Computed values

HSE06-D3(BJ)//r²SCAN+rVV10 with a ωB97M-V cluster correction run on amorphous SiO2 with 1.4 free OH per nm², etch step (*O)Si(OH)3 + H2O(g) → *OH + Si(OH)4(g) (H2O breaking the last Si-O back bond; once the site has reacted with 2 H2O), at the Si that starts bonded to O at 1.61, O at 1.63, O at 1.63 and O at 1.63 Å, whose 1.63 Å bond breaks, 1.45 nm² cell (remark: r2SCAN+rVV10 missed its lab check on barriers; one patch of a glass that a learned potential made; one site of one small amorphous model; the reference surface relaxed to a lower form; the surface is metastable, as it has a lower form) finished: intrinsic activation barrier (referenced to the adsorbed reactants) = 1.64 eV, transition-state energy relative to the separated reactants = 0.98 eV, ΔE‡_rev (adsorbed products → TS) = 1.16 eV, effective activation energy Ea,eff (largest rise from any state to any subsequent state, desorption included) = 1.64 eV